Calculated properties

1. a-InZnO (In:Zn = 2:1), In atom (bonded to 6 O and 1 H; to 6 O without the defect; 2.37 Å from the defect) at interstitial H (charge -1; as H on metal; nearest metals In at 1.8 Å, In at 2.1 Å, In at 2.4 Å, Zn at 3.0 Å and Zn at 3.1 Å): HSE06 on r2SCAN geometries (remark: such values missed their lab check, which had only other elements; a learned potential made the glass; usually not the lowest form at this charge; the sign means little, as η is near 1) ¹¹⁵In NQCC (C_Q) -156 MHz
2. bixbyite diindium trioxide, substitutional Ga on the In site next to the F interstitial (Ga_In–F_i), charge 0, spin 1/2, on the In site with 6 O at a mean 2.18 Å, about C1 symmetry, nucleus: In with 1 F at 2.14 Å and 6 O at 2.15 to 2.27 Å, 2.24 Å from the atom with the most spin: DD-PBE0 on HSE06 geometries ¹¹⁵In nuclear quadrupole coupling constant -103 MHz, integrated spin magnetization in the atom's Voronoi volume -0.004 electrons
3. cluster of 5 Nb atoms on the clean Ti termination of TiN(111), lowest-energy geometry found, no chemical reaction with the support: RPBE (remark: the same calculation in r2SCAN+rVV10 missed its lab check; the slab's magnetism may be an artefact) energy per atom relative to the bulk metal 0.61 eV, E_b = (E_slab + n E_atom − E_cluster/slab)/n 5.78 eV, fragmentation energy into adsorbed clusters of 3 and 2 atoms 0.83 eV
4. a-GaZnO (Ga:Zn = 1:5), Zn atom (neighbours O at 1.90 and 1.92 Å; H at 1.65 Å; nearest metal Ga at 2.57 Å; 1.56 Å from the defect) at an O vacancy holding one H (charge 0; as H on metal; the missing O was bonded to 1 Ga and 2 Zn; nearest metals Zn at 1.6 Å, Ga at 1.9 Å, Zn at 1.9 Å, Zn at 3.1 Å and Zn at 3.5 Å): r²SCAN (remark: not checked against measurements; a learned potential made the glass; it may ionize in a larger cell; the isotropic part lacks core polarization; this form is never the stable one in HSE06) zinc-67 isotropic hyperfine constant 9.1 MHz, ⁶⁷Zn HFC tensor principal value of least magnitude 2.7 MHz, ⁶⁷Zn hyperfine coupling A_yy (intermediate-magnitude principal value) -4.4 MHz, ⁶⁷Zn HFC tensor principal value of greatest magnitude 29.1 MHz
5. SiMe2(NMe2)2 adsorbed on hydroxylated β-Ga2O3(010), with 5.8 terminal OH and 5.8 bridging OH per nm², molecular adsorption, coverage 0.73 nm⁻²: RPBE-D3//r2SCAN+rVV10 (remark: not checked against measurements) E_slab+ads − E_slab − E_ads,free -0.96 eV
6. MgZnO2(Pmc21):Cl_O 6.25%, 2.6×10²¹ cm⁻³, ordered alloy, periodic array of neutral dopants, site beside 2 Mg and 2 Zn, at the undoped r2SCAN lattice, site symmetry m, no spin-orbit coupling: r²SCAN (remark: not checked against measurements; another form is close in energy, and other methods may prefer it) impurity scattering potential for electrons (rms matrix element times cell volume) at q = 0.96 Å⁻¹ and 1.88 eV from the conduction band edge 25 eV Å³
7. bare NiAl(110), ordered monolayer of the phosphonic acid C8H19O3P (R-PO(OH)2 → RPO3* + H2, R = octyl), 4.33 molecules per nm², 1 per cell: BEEF-vdW on rev-vdW-DF2 geometries (remark: this kind of calculation missed its lab check; such changes were mostly too negative) ΔΦ -1.94 eV
8. V_O defect in the interface region of SiO2 on Ge(001), 0.5 Å into the amorphous SiO2 from interface 1, total charge 0, reaction: Si-Ge + H2 → Si-H + H-Ge: HISS (remark: one path at one site in one model; an end point may not be fully relaxed; may include a change elsewhere in the stack; the path dips below its start; the reactants have a lower arrangement; not checked against measurements) initial-state energy relative to the isolated neutral site and gas-phase H2 0.95 eV
9. *Mo(HBr)(NH)Br3 → *Mo(NH)Br3 + *HBr on β-Mo2N(001) (Mo/N-terminated): harmonic transition-state theory on rev-vdW-DF2 (remark: this method missed its lab check on barriers; the program warned about an electronic state) log10 of the backward rate constant in site⁻¹ s⁻¹ at 300 °C and unit coverages 4.7
10. H interstitial in amorphous In-Ga-Zn-O (In:Ga:Zn = 1:1:2), N = 162 atoms, sample 4: HSE06 + transition-state theory with r2SCAN prefactors (remark: a learned potential made the glass; the activation energy is too high, to judge by measurements) log10 D_0 (cm²/s), q = +1, 100–400 °C -1.6
11. a-Al2O3/a-In3GaZn2O8 stack, added N atom (bonded to 4 In at 2.09 to 2.17 Å; 6.8 Å into the amorphous In3GaZn2O8 from the interface) at an O vacancy with added N (charge -1; 6.8 Å into the amorphous In3GaZn2O8 from the interface) in a stack: r2SCAN ΔSCF on HSE06 geometries (remark: atoms' shifts narrowly missed their lab check; one small model of the interface; includes a wider rearrangement of the stack) N 1s photoelectron binding energy E_b (from the a-In3GaZn2O8 valence-band top, scale anchored to one experimental line) 394.36 eV
12. clean (010)-oriented NiSi surface (Pnma convention, b shorter than a and c), intact adsorbed TaF5, adsorbate coverage of 0.89 per nm²: r2SCAN on r2SCAN+rVV10 geometries (remark: the thin slab distorts; the surface is metastable, as it has a lower form; partly dissociated, with a bond stretched by over 18%; at best metastable, as a reacted form is lower) WF after adsorption 5.20 eV
13. zinc-blende GaAs (space group F-43m), Ga on As's site next to Mg on Ga's site, charge -1, atom: Mg with 3 As at 2.52 to 2.53 Å and 1 Ga at 2.93 Å, part of the defect: r²SCAN QTAIM atomic charge of Mg in the ground state 1.50 e
14. gas-phase dissociative ionization e⁻ + SnMe3(NiPr2) → SnMe2(NiPr2)⁺ + CH3 + 2 e⁻: ωB97M-V//ωB97X-D3(BJ) (remark: not checked against measurements) thermochemical threshold at 0 K 8.67 eV
15. bare Mo(110), one impact of a neutral 25 eV Ar atom, incident along the normal, aimed at a point 0.1 Å from the highest Mo atom, on a line that passes 0.10 Å from Mo at the top and 1.47 Å from Mo 2.1 Å below the top, slab at 0 K, at the moment of the greatest force on the projectile: r²SCAN (remark: not checked against measurements; one trajectory, not a mean) potential energy referenced to the undisturbed surface and a distant projectile 18.76 eV
16. aluminium nitride, substitutional Se on the N site (Se_N), charge 0, spin 1/2, about Cs symmetry, nucleus: Al with 4 N at 1.86 to 1.90 Å, 4.96 Å from the atom with the most spin, mean of 2 alike: DD-PBE0 on HSE06 geometries (remark: the sign means little, as η is near 1) ²⁷Al nuclear quadrupole coupling constant (NQCC) 2.33 MHz
17. gas-phase abstraction Sc(Me-amd)3 + OH → Sc(CH3NC(CH2)NCH3)(Me-amd)2 + H2O, Me-amd: N,N'-dimethylacetamidinate: ωB97M-V//ωB97X-D3(BJ) κ_Eck at 100 °C for the highest-lying TS 1, κ_Eck at 200 °C for the highest-lying TS 1, κ_Eck at 300 °C for the highest-lying TS 1, κ_Eck at 400 °C for the highest-lying TS 1
18. gallium mononitride, substitutional P on the N site next to the F interstitial (P_N–F_i), total magnetic moment 1 μB for q = +2 and 0 μB for q = +1, metastable configuration at q = +1: HSE06 + one-dimensional multiphonon theory (remark: it has rearranged away from the named sites; one charge is never the lowest (negative U); depends on where the coupling is taken; such values missed their lab check badly, and real capture can be far faster) direct non-radiative multiphonon capture cross-section for holes at 300 K, defect initially in charge state +1 2.5e-20 cm², direct non-radiative multiphonon capture cross-section for holes at 150 K, defect initially in charge state +1 1.3e-21 cm², direct non-radiative multiphonon capture cross-section for holes at 450 K, defect initially in charge state +1 1.6e-19 cm², C_p (300 K, direct multiphonon capture, defect charge q = +1 before capture) 2.5e-13 cm³/s, E_a of the hole-capture cross-section σ_p(T) around 300 K (initial charge state q = +1) 0.12 eV
19. carbon substituting for silicon at the coincidence interface of B20-structure CoSi(001) with Ta-terminated TaN(0001) of WC type, interfacial solute density of one atom per 1.54 nm², 8:21 surface cells in coincidence at 0°, TaN side strained by -0.5% and -1.5%: r²SCAN (remark: not checked against measurements; an idealized interface, with no sites tried inside the TaN; r2SCAN probably overstates its magnetism; may not be fully relaxed; the host has moments that may be an artifact; the interface was relaxed in a higher electronic state; the conductor would break within itself first) energy to move a solute from a substitutional site in bulk CoSi to the CoSi fracture surface (negative if bound) -1.46 eV
20. C2H5/Ru(0001) with 2.5 acac nm⁻² preadsorbed, 1.59 nm² cell, acac: acetylacetonate: rev-vdW-DF2 (remark: this method missed its lab check on clean surfaces; the clean surface's cell may differ in width) adsorption energy difference from the bare surface (positive if weaker) 0.39 eV
21. Al0.25Ga0.75N/Si3N4 heterostructure formed on the polar surfaces of Al0.25Ga0.75N, Si atom (bonded to 3 N at 1.79 to 1.86 Å and 1 Ga at 2.47 Å; 1.6 Å from the defect's centre; 0.8 Å into the amorphous Si3N4 from the interface at the N face (000-1) of Al0.25Ga0.75N) at an N vacancy (charge -1; 0.8 Å into the Al0.25Ga0.75N from the interface at the N face (000-1) of Al0.25Ga0.75N) in a stack: r2SCAN ΔSCF on HSE06 geometries (remark: atoms' shifts narrowly missed their lab check; one small model of the interface; the frozen core made Si's shifts 12% too large in test molecules) Si 2p BE shift vs. the same atom without the defect -1.11 eV
22. the aqueous cleavage of the W-O bond of WO2(OH)-OWO2OH (a cluster model of WO3) by F⁻, 3 further explicit waters, etchant at 1 mol/L, an alternative to the lowest path found, a path on which the metal first binds the new group: ωB97M-V/C-PCM//B3LYP-D4 (remark: this method missed its lab check; the metal has fewer neighbors than in many solids, so may react far more easily than its film; the metal may hold too few waters; ωB97M-V's barriers on metals are below measured ones; forms with a further bridge, which can be much lower, were left out) Δ‡G at 25 °C (greatest increase from the reactants or any preceding local minimum) 50.7 kJ mol⁻¹
23. a-InGaZnO4 (6.9 OH/nm²), O atom (in C6H14O2Ti; bonded to C and Ti; one of 2 alike) of the adsorbed product of the step O-H* + O-Ti(OiPr)3* → (O)2Ti(OiPr)2* + iPrOH (earlier: Ti(OiPr)4 binds at O-H and loses OiPr as iPrOH), adsorbate coverage of 0.86 per nm²: HSE06 ΔSCF on r2SCAN+rVV10 geometries (remark: its lab check passed, but had no case like this; one small patch, and a learned potential made the glass; the surface is metastable, as it has a lower form; the product may have lower forms) E_B(O 1s) (adsorbate-free surface E_vac = 0, calibrated to one experimental line) 535.85 eV, ΔBE(O 1s) vs. the substrate peak 1.31 eV
24. wet-etch step in which H3PO4 and H3O⁺ in water jointly break the Si-O bond of the SiO2 cluster model Si(OSiH3)2F-OSiH3, associative mechanism, 3 additional explicit waters, preformed etchant complex at 1 mol/L: r2SCAN-D4/SMD//B3LYP-D4 (remark: this method missed its lab check; the change with temperature is unreliable) log10 of the pseudo-first-order Eyring rate constant per bond in s⁻¹ at 80 °C and 1 mol/L preassociated etchant 0.6, log10 of the pseudo-first-order Eyring rate constant per bond in s⁻¹ at 160 °C and 1 mol/L preassociated etchant 0.8
25. vanadium aluminium carbide (space group P6_3/mmc, No. 194), MAX phase, uniaxial tension along [10-10], all other stress components relaxed: r²SCAN volumetric strain at a tensile strain of 15% 8.2 %, volumetric strain at a tensile strain of 17.5% 9.6 %, volumetric strain at a tensile strain of 20% 11.0 %, volumetric strain at a tensile strain of 22.5% 12.3 %, volumetric strain at a tensile strain of 25% 13.4 %, volumetric strain at a tensile strain of 27.5% 14.6 %
26. gas-phase dissociation MnCp(CO)2(N2)⁺ → MnCp(CO)2 + N2⁺: ωB97M-V//ωB97X-D3(BJ) (remark: not checked against measurements; the double hybrid and the other functionals disagree; a ground state's spin is unsure) ΔE of dissociation at 0 K 9.83 eV
27. baddeleyite-type hafnium(IV) oxide, substitutional Ti on the Hf site next to substitutional Y on the Hf site (Ti_Hf–Y_Hf), charge -1, atom: Y with 7 O at 2.16 to 2.35 Å, part of the defect: r2SCAN ΔSCF (remark: such values missed their lab check, which had only other elements) ΔE_B(Y 3d) relative to Y_Hf (q = -1) 0.19 eV, initial-state contribution to the Y 3d core-level shift relative to substitutional Y on the Hf site in charge state -1 0.21 eV, final-state relaxation contribution to the Y 3d BE shift (reference: Y on the Hf sublattice at charge -1) -0.02 eV
28. reaction Ti(N(CH3)2)2Cl2* → Ti(CH3NCH2)(N(CH3)2)Cl2* + H* on Si-terminated C54-TiSi2(111) precovered with 7.3 CH3 per nm², 1.36 nm² of surface per periodic cell: harmonic transition-state theory on optB88-vdW//rev-vdW-DF2 (remark: the same calculation in rev-vdW-DF2 missed its lab check on clean surfaces' barriers; the layer has a lower arrangement that the search missed; the surface itself rearranges; counts from the reactant's rearranged layer; may include a further rebuilding of the surface; may be too fast, as any rise to the separated fragments isn't counted) base-10 logarithm of the reaction probability per incident gas molecule at 300 °C, if not blocked by the layer -12.8
29. Al7BN8 (space group Cm), Ir on Al's site, an ordered alloy, on the 4b site with 4 N neighbours at a mean 1.90 Å: r2SCAN with HSE06 band edges (remark: spin-orbit coupling matters here, and is left out; less sure for a partly filled d or f shell; the host's gap may be too narrow) E(1+/2+) - E_VBM 1.73 eV, E_CBM - E(1+/2+) 3.36 eV, E(0/1+) - E_VBM 2.26 eV, E_CBM - E(0/1+) 2.82 eV, E(1-/0) - E_VBM 2.90 eV, E_CBM - E(1-/0) 2.19 eV
30. Pca2₁ Hf0.5Zr0.5O2 with 6.25% Mg on cation sites, compensated by vacancies on 3.12% of O sites, film orientation (111), biaxial strain 0%, one Hf15Zr15Mg2O62 SQS, switching path: uniform, via tetragonal: r2SCAN+rVV10 (remark: not checked against measurements; the tetragonal structure is distorted) activation barrier for ferroelectric switching 32.7 meV per formula unit, energy difference between the reversed and initial states at fixed dopant positions 6.2 meV per formula unit, ferroelectric polarization P_s along c, half of the total reversal 2P_s 45.5 μC/cm², P_s along the film normal 26.5 μC/cm²
31. shorted thin-film capacitor of wurtzite-structured Ga0.67Sc0.33N(0001) with N-terminated VN(111) as top and bottom electrodes, 8-cation-layer film, minority cations ordered in zigzag chains, NaCl-type VN electrodes strained to the film's lattice, monodomain, sharp interfaces: PBEsol on r2SCAN+rVV10 geometries (remark: not checked against measurements; an electrode reconstructed) electric field across the film thickness (negative when opposing the polarisation) -1.8 MV/cm
32. INT2 for Mo–O bond cleavage in MoO2(OH)-OMoO2OH (MoO3 cluster model) by aqueous H2PO4⁻, 3 further explicit waters, etchant at 1 mol/L, a path on which the metal first binds the new group; at this point: with the bond whole and a new group other than water on the metal: B3LYP-D4/C-PCM Mo–O_LG distance (LG: leaving group) 2.303 Å